Calculated properties

Task: estimate the rev-vdW-DF2 result for CH3 adsorbed on the MeCp-precovered Ru(0001) surface (1.9 MeCp/nm²) (A = 1.59 nm²).
Answer: shortest bond from adsorbate C to surface Ru 2.27 Å and longest C-H bond length within the adsorbate 1.12 Å

Task: estimate the rev-vdW-DF2 result for CH3C(O)CHCCH2 on Al/Ru-terminated RuAl(110).
Answer: shortest bond from adsorbate C to surface Ru 2.07 Å, shortest bond from adsorbate O to surface Al 1.88 Å, shortest bond from adsorbate O to surface Ru 2.38 Å, longest C-C bond length within the adsorbate 1.49 Å and C-O bond length within the adsorbate 1.33 Å